We ran r²SCAN on Na2Li8U11W2O44 (P-1, no. 2) and found that its Bader partial charge averaged over Na sites is 0.92 e, its Bader partial charge averaged over Li sites is 0.92 e, its Bader partial charge averaged over U sites is 3.02 e, its Bader partial charge averaged over W sites is 3.07 e and its Bader partial charge averaged over O sites is -1.10 e.
We ran r²SCAN on Y8AsP3Se4 (R-3m, no. 166) and found that its Bader partial charge averaged over Y sites is 1.78 e, its Bader partial charge averaged over As sites is -1.97 e, its Bader partial charge averaged over P sites is -2.07 e and its Bader partial charge averaged over Se sites is -1.52 e.
We ran r2SCAN+U on CoV3Sb2(PO4)6 (P1, no. 1) and found that its Bader partial charge averaged over Co sites is 1.49 e, its Bader partial charge averaged over V sites is 2.17 e, its Bader partial charge averaged over Sb sites is 2.10 e, its Bader partial charge averaged over P sites is 3.89 e and its Bader partial charge averaged over O sites is -1.48 e.
We ran r²SCAN on Ni4PtGa3 (Pmma, no. 51) and found that its Bader partial charge averaged over Ni sites is -0.10 e, its Bader partial charge averaged over Pt sites is -0.85 e and its Bader partial charge averaged over Ga sites is 0.42 e.
We ran r2SCAN+rVV10 on disodium tetraselenide (I-42d, no. 122) and found that its Bader partial charge averaged over Na sites is 0.86 e and its Bader partial charge averaged over Se sites is -0.43 e.
When TlCrGe2Cl8 (P-3, no. 147) is calculated with r2SCAN+U+rVV10, the Bader partial charge averaged over Tl sites is 0.81 e, the Bader partial charge averaged over Cr sites is 1.65 e, the Bader partial charge averaged over Ge sites is 1.19 e and the Bader partial charge averaged over Cl sites is -0.60 e.
When CaCuP (I41md) is calculated with r²SCAN, the Bader partial charge averaged over Ca sites is 1.43 e, the Bader partial charge averaged over Cu sites is -0.12 e and the Bader partial charge averaged over P sites is -1.31 e.
We ran r2SCAN+U+rVV10 on SrMnI4 (C2/m, no. 12) and found that its Bader partial charge averaged over Sr sites is 1.52 e, its Bader partial charge averaged over Mn sites is 1.23 e and its Bader partial charge averaged over I sites is -0.69 e.
When Pa9O2N14 (P-3, no. 147) is calculated with r²SCAN, the Bader partial charge averaged over Pa sites is 2.65 e, the Bader partial charge averaged over O sites is -1.27 e and the Bader partial charge averaged over N sites is -1.52 e.
We ran r²SCAN on K4PdO4 (I4/m, no. 87) and found that its Bader partial charge averaged over K sites is 0.82 e, its Bader partial charge averaged over Pd sites is 1.06 e and its Bader partial charge averaged over O sites is -1.08 e.
We ran r²SCAN on Fe2Ni2Pd2Pt (C2/m, no. 12) and found that its Bader partial charge averaged over Fe sites is 0.74 e, its Bader partial charge averaged over Ni sites is 0.05 e, its Bader partial charge averaged over Pd sites is -0.39 e and its Bader partial charge averaged over Pt sites is -0.81 e.
When C4H8ClN5 (P-1) is calculated with r2SCAN+rVV10, the Bader partial charge averaged over C sites is 1.16 e, the Bader partial charge averaged over H sites is 0.35 e, the Bader partial charge averaged over N sites is -1.33 e and the Bader partial charge averaged over Cl sites is -0.77 e.
When Fr2YbF6 (P-62m) is calculated with r²SCAN, the Bader partial charge averaged over Fr sites is 0.94 e, the Bader partial charge averaged over Yb sites is 2.47 e and the Bader partial charge averaged over F sites is -0.73 e.
We ran r²SCAN on La2Mn3RhP4 (P-4m2, no. 115) and found that its Bader partial charge averaged over La sites is 1.55 e, its Bader partial charge averaged over Mn sites is 0.78 e, its Bader partial charge averaged over Rh sites is -0.45 e and its Bader partial charge averaged over P sites is -1.25 e.
We ran r²SCAN on Zr12Co5Bi (Immm, no. 71) and found that its Bader partial charge averaged over Zr sites is 0.93 e, its Bader partial charge averaged over Co sites is -1.92 e and its Bader partial charge averaged over Bi sites is -1.64 e.
When AgSb2Se4 (C2/m, no. 12) is calculated with r2SCAN+rVV10, the Bader partial charge averaged over Ag sites is 0.40 e, the Bader partial charge averaged over Sb sites is 1.02 e and the Bader partial charge averaged over Se sites is -0.61 e.